DFT results

compound, space group, method, result
WMo2, P-1, r2SCAN, Fermi-level DOS projected onto W 5d orbitals (per eV per W atom) 0.36; Fermi-level DOS projected onto Mo 4d orbitals (per eV per Mo atom) 0.44
SrTcBr6, C2/m, r2SCAN+rVV10 shifted to the HSE06 gap, principal refractive index at 589 nm (axis inclined 37° to c) 2.30; RI at 589 nm (along b) 2.33; refractive index at 589 nm for light polarized at 21° to a 2.37
MnFeTi(PO₄)₃, No. 161, r2SCAN+U, calculated min. direct gap 2.63 eV
Li₄Mn₃VS₈, No. 166, r2SCAN, cell volume per atom 16 Å3/atom
Na3In3RhO8, R-3m, r2SCAN, effective density of states in the valence band at 300 K 1.2e+21 per cm³; valence-band separation Ev1 − Ev2 within the VBM spin channel 0.00 eV; magnitude of the VBM offset between spin channels 0.22 eV
FrCeS₂, No. 194, r2SCAN+rVV10 shifted to the HSE06 gap, ordinary refractive index at 589 nm 2.12; RI at 589 nm (along c) 2.05
LaMnInS3, P21/m, r2SCAN+rVV10, mean Bader basin volume V_Bader of La 20.9 Å³; mean Bader basin volume V_Bader of Mn 13.1 Å³; mean Bader basin volume V_Bader of In 29.5 Å³; mean Bader basin volume V_Bader of S 28.2 Å³
CrCoIr2, Cmcm, r2SCAN, "ε″ (interband, 0.5 eV) 66; ε″ (interband, 0.75 eV) 52; ε″ (interband, 1 eV) 37; ε″ (interband, 1.25 eV) 37; ε″ (interband, 1.5 eV) 45; ε″ (interband, 2 eV) 48"
Li₂PdRh₂O₆, No. 12, r2SCAN, effective mass of electrons 2.00 m_0
Sr₆BiSe₄, No. 63, r2SCAN+rVV10, saturation magnetization 0.032 T; spin polarization at EF 27 %
Pd₂VTe₆, No. 12, r2SCAN+rVV10, mean Bader effective charge QB of Pd -0.16 e; mean Bader effective charge QB of V 1.14 e; mean Bader effective charge QB of Te -0.14 e
LaCoRuGe₂, No. 119, r2SCAN, ħω_p 3.75 eV; Fermi velocity vF (rms) 4.00 ×10⁵ m/s; ρλ 16.1 ×10⁻¹⁶ Ω m²; smallest intraband plasma frequency 2.93 eV; plasma frequency along the direction where it is highest 5.01 eV; resistivity–mean free path product along the best axis 9.98 ×10⁻¹⁶ Ω m²
Ni₂Si (dinickel silicide), No. 59, r2SCAN, "ε″ (interband, 3 eV) 9.4; ε″ (interband, 5 eV) 11"
Cm₂GeMoO₈, No. 82, r2SCAN, calculated Eg^SOC 1.81 eV
Ti₅NbBi₂, No. 139, r2SCAN, calculated Eg^SOC 0.00 eV
Ru₇IrO₁₆, No. 71, r2SCAN, Ru 4d PDOS per atom integrated over occupied states 6.0; occupied Ru 4d band center relative to the Fermi level -3.21 eV; Ir 5d PDOS per atom integrated over occupied states 6.6; occupied Ir 5d band center relative to the Fermi level -3.74 eV; O 2p PDOS per atom integrated over occupied states 4.8; occupied O 2p band center relative to the Fermi level -4.95 eV